Simulation summary

niobium monocarbide (NbC) [Fm-3m], Ga diffusing by the vacancy mechanism, on the Nb sublattice, in a pair with one Nb vacancy / optB86b-vdW on r²SCAN geometries (remark: not checked against measurements; activation energies built on it missed their lab check) / migration barrier in all three dimensions 4.39 eV / peak energy of the highest impurity–vacancy exchange step, measured from the most strongly bound impurity–vacancy pair 0.82 eV
post-reactive complex for RhF6 + TiCl4 → RhClF5 + TiCl3F (ligand exchange, gas phase), multiplicity = 4 / ωB97X-D3(BJ) / Mayer bond order of the longer additional F-Ti bond between the two reactants 0.28 / sum of Hirshfeld atomic charges Σq over the fragment from reactant 1 -0.24 e / net unpaired spin population on the atoms from the first reactant 1.87
amorphous 2:1:3 indium-gallium-zinc oxide, O atom (bonded to 2 In, 1 Ga and 1 Zn; 3.35 Å from the defect) at an O vacancy holding one H (charge -1; as H on metal; the missing O was bonded to 2 In and 2 Zn; nearest metals Zn at 1.7 Å, In at 1.8 Å, Zn at 2.0 Å, In at 2.4 Å and In at 3.5 Å) / HSE06 on r²SCAN geometries (remark: such values missed their lab check; a learned potential made the glass; it may ionize in a larger cell; metals trap two of the electrons, and in HSE06 such forms are almost never as stable as charge +1) / ¹⁷O QCC (C_Q) 3.32 MHz
(0001)-oriented hexagonal La2O3 with a hydroxylated surface carrying 10.0 OH sites per nm², O atom (in C6H17N2OZr; bonded to H and Zr, and to La of the surface; accepting an H bond from O) of the adsorbed product of the step O-Zr(NEtMe)3* + H2O → O-Zr(NEtMe)2(OH)* + HNEtMe (earlier: Zr(NEtMe)4 binds at O-H and loses NEtMe as HNEtMe), 0.83 nm⁻² coverage / HSE06 ΔSCF on r²SCAN+rVV10 geometries (remark: its lab check passed, but had no case like this; one of several forms of this termination; the surface is metastable, as it has a lower form; the product may have lower forms; a little less sure, as it converged slowly) / binding energy Eb of the oxygen 1s level with respect to the vacuum level of the surface without adsorbates (calibrated to one measured line) 535.03 eV
bilayer of H-MoSTe (S-Mo-Te from the bottom) in AbA BaB stacking, stacking order: bottom → top, anions: uppercase / r²SCAN+rVV10 (remark: not checked against measurements; rough, as the gap is nearly or fully closed) / absolute Γ-point VBM position (referenced to the vacuum above) -3.436 eV / layer-resolved VBM weight (layer 1, numbered bottom to top) 98 % / layer-resolved VBM weight (layer 2, numbered bottom to top) 2 % / K-point conduction-band minimum (CBM) measured from the upper-surface vacuum level -3.441 eV / layer-projected weight of the conduction band minimum (CBM) on layer 1 from the bottom 0.00 % / layer-projected weight of the conduction band minimum (CBM) on layer 2 from the bottom 100 %
O3* dissociation to O2* + O* on CH2CHCH2/Ir(211) with 1.8 CH2CHCH2 species/nm², supercell area of 1.09 nm² / r²SCAN+rVV10//rev-vdW-DF2 (remark: the same calculation in rev-vdW-DF2 missed its lab check on clean surfaces' barriers; no saddle, as the path falls straight to the products) / maximum of the proposed path's energy profile (separately adsorbed products set to zero) 2.96 eV / energy of the highest point on the proposed path relative to the gas-phase reactant -3.94 eV
ordered Hf0.5Zr0.5O2 [Pc], Mn dopant on a Hf site, polar orthorhombic phase, Hf and Zr in alternate (001) planes, charge -1, spin 2, about C1 symmetry, nucleus: O with 1 Hf at 2.04 Å and 2 Zr at 2.04 to 2.14 Å, 2.71 Å from the atom with the most spin / r²SCAN on HSE06 geometries / ¹⁷O quadrupole coupling constant 0.91 MHz / atomic spin population (Voronoi partitioning) 0.016 electrons
amorphous In-Zn oxide (In:Zn = 1:1), In atom (bonded to 4 O; to 5 O without the defect; 2.17 Å from the defect) at an O vacancy (charge +2; the missing O was bonded to 1 In and 2 Zn; nearest metals Zn at 2.0 Å, Zn at 2.1 Å, In at 2.2 Å, Zn at 3.4 Å and Zn at 3.6 Å) / DFT-r2SCAN (remark: such values missed their lab check, which had only other elements; a learned potential made the glass) / nuclear quadrupole interaction constant C_Q(¹¹⁵In) 293 MHz / quadrupole asymmetry parameter η 0.68
wurtzite AlN [P63mc], Ta on Al's site, net spin 2 μB at charge 0 and 3 μB at charge -1 / HISS / mass-weighted lattice relaxation ΔQ between the 0 and -1 charge states 4.88 amu^½ Å / largest shift in atomic position between the relaxed 0 and -1 charge states 0.33 angstrom
(0001) surface of ruthenium, initially bare, with 7.9 oxygen atoms added per square nanometer, recoil ejection of O from the surface, PKA: outermost O with 3 O–Ru bonds to the surface, direction: outward normal, cell: 0.76 nm², temperature: 0 K / PBEsol on r²SCAN geometries (remark: the same calculation in r2SCAN missed its lab check on differences between elements' cohesive energies) / energy to remove a neutral O atom to infinity without relaxation 6.22 eV
ruthenium monosilicide (RuSi) [Pm-3m], Hf diffusing by the vacancy mechanism, on the Ru sublattice, in a pair with one Ru vacancy / optB86b-vdW on r²SCAN geometries (remark: not checked against measurements; an upper bound; activation energies built on it missed their lab check) / migration barrier in all three dimensions 3.30 eV / peak energy of the highest impurity–vacancy exchange step, measured from the most strongly bound impurity–vacancy pair 2.79 eV
the reaction SiH3CH3* → CH3* + SiH3* on Si-terminated NiSi2(111) precovered with 9.5 Cl per nm², 1.15 nm² cell / harmonic transition-state theory on RPBE//rev-vdW-DF2 (remark: the surface itself rearranges; the barrier may be too high, as the path starts above the reactants' lowest state; the layer rearranges into a higher form than its reference, and a lower one may exist; the reactant is unbound in this method, so this means little) / log10 kf(200 °C) in s⁻¹ -35.0 / log10 kf(300 °C) in s⁻¹ -27.0 / log10 kf(400 °C) in s⁻¹ -21.4